Computed values

Ta2NbGa2 (space group P4/mbm), (100) surface, 3.4 Å film by PBEsol+DMFT → largest paramagnetic-state d-shell local moment at long times 0.246 Bohr magnetons, maximum short-time (τ = 0) d-shell moment 1.756 Bohr magnetons, mass enhancement m*/m 1.077
epsilon-iron monosilicide, vanadium replacing silicon, 1 in 16 by PBEsol+DMFT → largest paramagnetic-state d-shell local moment at long times 0.593 Bohr magnetons, maximum short-time (τ = 0) d-shell moment 1.811 Bohr magnetons
monoclinic CrWN$_2$ (space group Cm, #8) by PBEsol+DMFT → largest paramagnetic-state d-shell local moment at long times 2.378 Bohr magnetons, maximum short-time (τ = 0) d-shell moment 2.809 Bohr magnetons
TaNb2Co9 (space group R-3m), (0001) surface, 12.3 Å film by PBEsol+DMFT → largest paramagnetic-state d-shell local moment at long times 0.485 Bohr magnetons, maximum short-time (τ = 0) d-shell moment 1.764 Bohr magnetons, mass enhancement m*/m 1.659
hexagonal Co$_4$PtNi (space group P6/mmm, #191) by PBEsol+DMFT → largest paramagnetic-state d-shell local moment at long times 1.163 Bohr magnetons, maximum short-time (τ = 0) d-shell moment 1.741 Bohr magnetons
Ta4CrC4 (space group I4/m) by PBEsol+DMFT → largest paramagnetic-state d-shell local moment at long times 0.634 Bohr magnetons, maximum short-time (τ = 0) d-shell moment 2.090 Bohr magnetons, mass enhancement m*/m 1.405
stannite-type CZTSe, Ru$_{Cu}$ center, 1 in 8 by PBEsol+DMFT → largest paramagnetic-state d-shell local moment at long times 2.282 Bohr magnetons, maximum short-time (τ = 0) d-shell moment 2.476 Bohr magnetons
LaRhAsO (space group P4/nmm) by PBEsol+DMFT → largest paramagnetic-state d-shell local moment at long times 0.130 Bohr magnetons, maximum short-time (τ = 0) d-shell moment 1.205 Bohr magnetons, mass enhancement m*/m 1.135